Task: estimate the r2SCAN result for an O atom (bonded to 1 In, 1 Ga and 1 Zn; 2.90 Å from the defect) at interstitial H (charge +1; as a hydroxyl; nearest metals Ga at 2.5 Å, Zn at 2.6 Å, Zn at 2.8 Å, In at 2.9 Å and In at 2.9 Å) in a-InGaZnO (In:Ga:Zn = 2:3:1) (remark: not checked against measurements; a learned potential made the glass; without the cell's charged background, about 0.2 eV higher per unit of positive charge; with the core hole its sign may differ).
Answer: initial-state O 1s binding-energy shift (relative to its element's mean in the defect-free film) -0.18 eV and initial-state O 1s binding-energy shift (relative to the same atom without the defect) 0.05 eV

Q: What does PBEsol on HSE06 geometries give for a pair made of a C substitutional on O and a C substitutional on O in beta-gallium sesquioxide (C2/m) (charge +1, spin 1/2, on the O site with 3 Ga at a mean 1.91 Å and the O site with 3 Ga at a mean 1.91 Å, about Ci symmetry, nucleus: Ga with 3 O at 1.81 to 1.87 Å and 1 C at 1.97 Å, 1.97 Å from the atom with the most spin, mean of 2 alike) (remark: the isotropic part lacks core polarization)?
A: The isotropic ⁶⁹Ga hyperfine coupling a is 665 MHz and the axial ⁶⁹Ga hyperfine coupling b (A∥ = a + 2b) is 32.9 MHz.

Task: estimate the HSE06 on r²SCAN geometries result for interstitial Y in amorphous TiO$_2$ (midgap Fermi level) (remark: not checked against measurements; a learned potential made the glass).
Answer: most stable charge state 3 e

Q: What does PBEsol ΔSCF on r²SCAN+rVV10 geometries give for a C atom (bonded to H and C, and to O of the surface) of intact adsorbed C2H2 on bare (0001) surface of α-Al$_2$O$_3$ (adsorption density 0.73 nm⁻²) (remark: not checked against measurements)?
A: The core-level C 1s binding-energy shift (relative to C bonded to H and C in gaseous C2H2) is -0.79 eV.

Task: estimate the r²SCAN+rVV10 result for a free-standing (101) film of 6 cation layers cut from tetragonal (P42/nmc) ZrO2 (indexed on a 3.6 × 3.6 × 5.2 Å cell, bare, doped with 1 Ce for Zr per 45 Å² cell, dopants in the second cation layer) (remark: not checked against measurements; the k-mesh can miss a band edge).
Answer: ionisation energy (face near the dopants) 7.15 eV, ionisation energy (far face) 7.14 eV, electron affinity (face near the dopants) 5.03 eV, electron affinity (far face) 5.02 eV and calculated band gap (counting any surface states) 2.12 eV

Q: What does rev-vdW-DF2 give for an ordered monolayer of the phosphonic acid C7H9O3P (R-PO(OH)2 → RPO3H* + ½ H2, R = benzyl) on adsorbate-free Ag(111) surface (areal density 3.47 nm⁻², 1-molecule supercell) (remark: not checked against measurements)?
A: The reaction energy per molecule (from the uncoated surface and the gas, negative if favourable) is -1.48 eV, the reaction energy per area (from the uncoated surface and the gas, negative if favourable) is -5.1 eV/nm² and the work function of the uncoated surface is 4.81 eV.

Task: estimate the LDA result for polar orthorhombic (Pca21) HfO$_2$ with Y on 12.5% of the cation sites and W on 6.25% of the cation sites (stress-free, Hf$_{26}$Y$_4$W$_2$O$_{64}$ SQS supercell, one configuration) (remark: not checked against measurements).
Answer: Hill bulk modulus 212 GPa and Hill shear modulus 107 GPa

Task: estimate the B3LYP-D4/C-PCM result for the third transition state in the aqueous cleavage of the Si-Si bond of SiF3-Si(OH)3 (a cluster model of silicon) by F⁻ (3 further explicit waters, etchant at 1 mol/L, associative path; at this point: Si-Si breaks).
Answer: Si-Si distance (bond to the leaving group) 3.293 Å and magnitude of the imaginary frequency 72 cm-1